{"formula": "bare TiN(100) versus amorphous SiO2 with 4.1 OH per nm²", "case": "initial uptake of Mo(C6H6)2 after the inhibitor aniline (100 Pa; a full layer wherever it stays), precursor at 10 Pa", "xc": "transition-state theory on rev-vdW-DF2//r2SCAN+rVV10 (no better than guessing on published processes)", "remark": "this method missed its lab check on sticking probabilities; first steps on ideal surfaces, not a film's selectivity; one patch of a glass that a learned potential made; the limits are for a further step that takes 1 s or no time; the slab has a lower form; this approach missed its lab check on selectivity; uptake on SiO2 may be too low; uptake on TiN(100) is rough", "lower bound of log10 of the TiN(100)-to-SiO2 uptake-rate ratio at 150 °C": -44.8, "lower bound of log10 of the TiN(100)-to-SiO2 uptake-rate ratio at 250 °C": -36.2, "lower bound of log10 of the TiN(100)-to-SiO2 uptake-rate ratio at 350 °C": -30.3, "upper limit of the common logarithm of the ratio of the uptake rate on the (100) surface of TiN to that on SiO2 at 150 °C": -41.4, "upper limit of the common logarithm of the ratio of the uptake rate on the (100) surface of TiN to that on SiO2 at 250 °C": -30.8, "upper limit of the common logarithm of the ratio of the uptake rate on the (100) surface of TiN to that on SiO2 at 350 °C": -23.6}